{"formula": "SrC2", "sg": "R-3m", "xc": "DFT-HSE06", "theoretical electronic band gap [eV]": 0.19}
{"formula": "BeGa2SiN4", "sg": "Pc", "xc": "DFT-r2SCAN", "volumetric mass density [g/cm3]": 4.95, "formation energy ΔEcp relative to the most competing phases [meV/atom]": 17, "cohesive energy (E_coh) [eV per atom]": 5.17}
{"formula": "LiBaNbTe4", "sg": "I-4", "xc": "r2SCAN+rVV10", "K0 [GPa]": 22}
{"formula": "Sc2SeS2", "sg": "Fddd", "xc": "r2SCAN+rVV10", "atomic volume [Å3/atom]": 22.0}
{"formula": "TiPdSb", "sg": "F-43m", "xc": "DFT-r2SCAN", "volumetric mass density [g/cm3]": 7.60, "formation energy ΔEcp relative to the most competing phases [meV/atom]": 82, "cohesive energy (E_coh) [eV per atom]": 4.34, "N(EF) [per eV per atom]": 0.74}
{"formula": "Mg2PN3", "sg": "Cmc21", "xc": "DFT-r2SCAN", "formation enthalpy [eV per atom]": -1.12}
{"formula": "Ti4CrFeC4H2", "sg": "P4mm", "xc": "DFT-r2SCAN", "maximum local moment m_max [Bohr magnetons]": 2.25, "magnetization [T]": 0.00, "magnitude of the spin polarization at the Fermi level [%]": 0.00, "energy change from FM to the most stable non-FM ordering [meV per magnetic atom]": -95}
{"formula": "CrS", "sg": "F-43m", "xc": "DFT-r2SCAN", "volumetric mass density [g/cm3]": 3.34, "formation energy ΔEcp relative to the most competing phases [meV/atom]": 197, "cohesive energy (E_coh) [eV per atom]": 3.92, "N(EF) [per eV per atom]": 0.65, "measured": "CrS (phase not stated): density 4.091 g/cm³ (x-ray), cohesive energy 824 kJ/mol, or 4.27 eV per atom (heats of formation)"}
{"formula": "YZn2MoO6", "sg": "Pc", "xc": "DFT-r2SCAN", "maximum local moment m_max [Bohr magnetons]": 0.80, "magnitude of the spin polarization at the Fermi level [%]": 68, "energy change from FM to the most stable non-FM ordering [meV per magnetic atom]": -42}
{"formula": "TiWS4", "sg": "P63/mmc", "xc": "DFT-r2SCAN", "atomic volume [Å3/atom]": 19.4}
{"formula": "ZrSn2O6", "sg": "P-31m", "case": "(2-1-12)-oriented surface", "xc": "DFT-r2SCAN", "E_surf [J m⁻²]": 1.36}
{"formula": "Ag2HgGeTe4", "sg": "I-4", "case": "(101)-oriented surface", "xc": "r2SCAN+rVV10", "E_surf [J m⁻²]": 0.34}